Computed values

Calculations on La$_{2}$PdIrIn$_{4}$ [#38] with r²SCAN yield a mean distance from Pd to its 9 nearest neighbours of 2.943 Å.